DFT results

compound & symmetry & case & functional & result & experiment \\
\hline
hexagonal MgBaSiO4 & P63 & - & DFT-r2SCAN & incompressibility 78 GPa & - \\
KTl(CN)4 & I41/a & - & DFT-r2SCAN & net spin moment 0.00 μB/atom & - \\
CaLaGa3OS6 & P21 & - & DFT-r2SCAN & self-trapped hole (STH) level above Ev 1.66 eV; self-trapping energy EST of a hole 0.546 eV & - \\
rhombohedral C60 polymer (C) & - & substitutional tin atom & the study of a defect (r2SCAN+rVV10, along one configuration coordinate) & full width at half maximum of the defect emission at room temperature 0.24 eV; defect electron-phonon coupling strength (Huang-Rhys S) 1.9 & - \\
tetragonal Cd5TeS4 & I-4m2 & - & the study of doping limits (r2SCAN, against HSE06's band edges) & CBM energy minus n-type Fermi-level pinning energy -0.58 eV; VBM-referenced Fermi energy at the hole-doping limit -0.28 eV; max(n-type doping limit below CBM, p-type doping limit above VBM) -0.28 eV & - \\
monoclinic Ti3ON & C2/m & (001) surface plane & DFT-r2SCAN & surface energy 1.99 J/m2 & - \\
cubic perovskite CsCaF3 & Pm-3m & - & DFT-r2SCAN & heat of formation -3.74 eV atom⁻¹ & - \\
monoclinic TiN4O12 & P21/c & - & r2SCAN+rVV10 & ρ_calc 2.37 g/cm^3; decomposition energy (negative if stable) -38 meV/atom; E_coh per atom 4.24 eV atom⁻¹ & density 2.16 g/cm³ \\
Sc2NbN3 & P-3m1 & (10-12) surface & DFT-r2SCAN & vacuum work function 2.48 eV & - \\
tetragonal SnGa2Te & I-42d & (110) surface plane & the study of adsorption in HSE06+D4 (starting from r2SCAN+rVV10's structures) & E_ads(O) from HSE06+D4 0.29 eV; E_ads(S) from HSE06+D4 -0.70 eV; oxygen adsorption energy minus sulfur adsorption energy using HSE06 with the D4 dispersion correction 0.99 eV & - \\
double perovskite Ca3TeO6 & - & - & vdW-DF-cx & net spin moment 0.00 μB/atom & - \\
hexagonal Ga2Ir3Ba & P6/mmm & (10-11) surface plane & DFT-r2SCAN & surface energy 1.40 J/m2 & - \\
monoclinic In3AsS3 & Cm & - & r2SCAN+rVV10 & modulus of rigidity 15 GPa; Young's modulus 39 GPa & - \\
monoclinic SnHgCu2TeS3 & Cm & (001) surface plane & DFT-r2SCAN & surface energy 0.29 J/m2 & - \\
orthorhombic Mg2BaO3 & Immm & - & DFT-r2SCAN & incompressibility 117 GPa & - \\
monoclinic C6O10N10F2 & P21/c & - & r2SCAN+rVV10 & net spin moment 0.00 μB/atom & - \\